DFT-r2SCAN predicts that a self-supporting film (orientation (0001), thickness 2.94 nm) of Ta<sub>2</sub>N [P-3m1] (18-atomic-layer slab, both surfaces Ta-terminated, unrelaxed spacing of 1.26 Å to the subsurface N layer, T = 300 K, transport along [11-20]) (remark: not checked against measurements) has a ballistic conductance per width of 21.0 G₀/nm, a ballistic conductance per cross-sectional area of 0.555 ×10¹⁵ S/m², a ratio to the bulk's ballistic conductance per area of 0.789 and a ratio to the bulk's conductivity (at the same constant relaxation time) of 0.573. DFT-r2SCAN predicts that a self-supporting film (orientation (110), thickness 1.12 nm) of W [Im-3m] (5-atomic-layer slab, ordered H adsorption on the top side at a coverage of 7 × 10¹⁴ atoms/cm², conduction along [1-1-1] at 300 K) (remark: not checked against measurements) has a ballistic conductance per width of 14.8 G₀/nm, a ballistic conductance per cross-sectional area of 1.02 ×10¹⁵ S/m², a ratio to the bulk's ballistic conductance per area of 1.23, a ratio to the bulk's conductivity (at the same constant relaxation time) of 0.798 and a ratio to the clean film's ballistic conductance (along the same crystal direction) of 0.904. PBEsol on rescaled r²SCAN geometries gives a free-standing 1.05 nm thick (11-20) film of Pd2Al3 [P-3m1] (5 atomic layers, 300 K, current along [0001]) (remark: not checked against measurements) a ballistic conductance per width of 6.36 G₀/nm, a ballistic conductance per cross-sectional area of 0.468 ×10¹⁵ S/m², a ratio to the bulk's ballistic conductance per area of 1.02 and a ratio to the bulk's conductivity (at the same constant relaxation time) of 0.794. PBEsol on rescaled r²SCAN geometries predicts that a free-standing 3.1 nm thick (0001) film of Al3Ir [P63/mmc] (24 atomic layers, both faces Al-terminated and cut 1.32 Å above the next Al/Ir layer, 300 K, current along [11-20]) (remark: not checked against measurements) has a ballistic conductance per width of 12.6 G₀/nm, a ballistic conductance per cross-sectional area of 0.316 ×10¹⁵ S/m², a ratio to the bulk's ballistic conductance per area of 1.18, a ratio to the bulk's conductivity (at the same constant relaxation time) of 1.23 and a share of the ballistic conductance in the majority spin channel of 58 %.